Simulation summary

When ZrPd6Ga (Amm2) is calculated with HISS (remark: doubtful: it includes the strain energy of another functional's geometry), the energy relative to the P4/mmm order is 17.90 meV/atom. When ordered Ta<sub>0.5</sub>Nb<sub>0.5</sub>Al<sub>3</sub> (Amm2) is calculated with vdW-DF3-opt2 (remark: doubtful: it includes the strain energy of another functional's geometry), the energy relative to the P4/mmm order is -0.127 meV/atom. We ran OFR2 on ordered NbW<sub>0.25</sub>Mo<sub>0.75</sub> (I4/mmm) (I4/mmm order with 42% unlike pairs) (remark: doubtful: it includes the strain energy of another functional's geometry) and found that its energy relative to the P4/mmm order is 0.819 meV/atom. We ran r²SCAN on HfTa2Mn3 (I4/mmm) (I4/mmm order with 56% unlike pairs) (remark: doubtful: it includes the strain energy of another functional's geometry) and found that its energy relative to the P4/mmm order is 4.613 meV/atom. When Ta<sub>2</sub>MnPd<sub>9</sub> (I4/mmm) (I4/mmm order with 56% unlike pairs) is calculated with HSE (remark: doubtful: it includes the strain energy of another functional's geometry), the energy relative to the P4/mmm order is -7.155 meV/atom. We ran PET-OMat-S (machine-learned potential) on Sc<sub>3</sub>IrZn<sub>2</sub> (I4/mmm) (I4/mmm order with 56% unlike pairs) and found that its energy relative to the P4/mmm order is -15.66 meV/atom. When CaYSe<sub>2</sub> (R-3m) is calculated with PET-OMat-S (machine-learned potential), the energy relative to the P4/mmm order is -4.902 meV/atom. When HfZr<sub>6</sub>In (Amm2) is calculated with N12 (remark: doubtful: it includes the strain energy of another functional's geometry), the energy relative to the P4/mmm order is 11.01 meV/atom. When Ta<sub>4</sub>CrFe<sub>3</sub> (I4/mmm) (I4/mmm order with 42% unlike pairs) is calculated with MACE-MPA-0 (machine-learned potential), the energy relative to the P4/mmm order is -12.63 meV/atom. We ran DFT-LDA on HfZr<sub>2</sub>Zn<sub>3</sub> (I4/mmm) (I4/mmm order with 67% unlike pairs) (remark: doubtful: it includes the strain energy of another functional's geometry) and found that its energy relative to the P4/mmm order is 1.129 meV/atom. We ran BEEF-vdW on MgPd<sub>4</sub>Zn<sub>2</sub>Ga (Cmmm) (remark: doubtful: it includes the strain energy of another functional's geometry) and found that its energy relative to the P4/mmm order is -0.574 meV/atom. When Fe<sub>3</sub>AlSiGe (P4/nmm) is calculated with AM05 (remark: doubtful: it includes the strain energy of another functional's geometry), the energy relative to the P4/mmm order is -0.998 meV/atom. When ordered In<sub>0.5</sub>Ga<sub>0.5</sub>Se (Fd-3m) is calculated with HISS (remark: doubtful: it includes the strain energy of another functional's geometry), the energy relative to the P4/mmm order is -36.35 meV/atom. When Ba3CaS4 (Pm-3m) is calculated with GGA-PBEsol, the energy relative to the P4/mmm order is 16.25 meV/atom. When NbPd<sub>6</sub>Cu (Cmmm) (Cmmm order) is calculated with HSE (remark: doubtful: it includes the strain energy of another functional's geometry), the energy relative to the P4/mmm order is 27.38 meV/atom. We ran GGA-PBEsol on La2AsN (Imma) and found that its energy relative to the P4/mmm order is -115.0 meV/atom. We ran WC on Y4RuNi3 (I4/mmm) (I4/mmm order with 50% unlike pairs) (remark: doubtful: it includes the strain energy of another functional's geometry) and found that its energy relative to the P4/mmm order is 5.249 meV/atom. We ran DFT-LDA on ordered In<sub>0.5</sub>Ga<sub>0.5</sub>As (Fd-3m) (remark: doubtful: it includes the strain energy of another functional's geometry) and found that its energy relative to the P4/mmm order is -28.35 meV/atom. We ran mBEEF on HfPt6Ag (Amm2) (remark: doubtful: it includes the strain energy of another functional's geometry) and found that its energy relative to the P4/mmm order is 10.35 meV/atom. When Pt<sub>2</sub>Ni<sub>9</sub>Ge (I4/mmm) (I4/mmm order with 67% unlike pairs) is calculated with GGA-PBEsol, the energy relative to the P4/mmm order is 1.157 meV/atom, the Poisson's ratio (Hill average) is 0.325, the longitudinal speed of sound in a polycrystal is 5.424 km/s, the transverse speed of sound in a polycrystal is 2.760 km/s and the elastic Debye temperature is 408.8 K. We ran OFR2 on Ir<sub>3</sub>CuAl<sub>4</sub> (I4/mmm) (I4/mmm order with 42% unlike pairs) (remark: doubtful: it includes the strain energy of another functional's geometry) and found that its energy relative to the P4/mmm order is 6.043 meV/atom. When TaNb2Mo3 (I4/mmm) (I4/mmm order with 67% unlike pairs) is calculated with r2SCAN+SOC (remark: doubtful: it includes the strain energy of another functional's geometry), the energy relative to the P4/mmm order is 0.765 meV/atom. When CaPd<sub>6</sub>Bi (Amm2) is calculated with HSE (remark: doubtful: it includes the strain energy of another functional's geometry), the energy relative to the P4/mmm order is -7.323 meV/atom. We ran HSE on Ta2Ag9Ni (I4/mmm) (I4/mmm order with 56% unlike pairs) (remark: doubtful: it includes the strain energy of another functional's geometry) and found that its energy relative to the P4/mmm order is -109.1 meV/atom.